Task: estimate the r2SCAN meta-GGA result for an O atom (neighbours Zn at 1.95 Å (which has 5 O), In at 2.10 Å (6 O), In at 2.10 Å (5 O); H at 2.25 Å; 2.25 Å from the defect) at an O vacancy holding one H (charge -1; as H on metal; the missing O was bonded to 3 In and 1 Zn; nearest metals Zn at 1.6 Å, In at 1.9 Å, In at 2.4 Å, In at 2.4 Å and Ga at 3.5 Å) in InGaZnO$_4$ in the amorphous state (remark: not checked against measurements; a learned potential made the glass; metals trap two of the electrons, and in HSE06 such forms are almost never as stable as charge +1; without the cell's charged background, about 0.2 eV higher per unit of positive charge; with the core hole its sign may differ).
Answer: O 1s XPS binding energy shift (initial-state approximation) referenced to the mean of all O sites in the defect-free film -0.66 eV and initial-state contribution to the O 1s binding energy shift, referenced to the same atom with no defect present -0.79 eV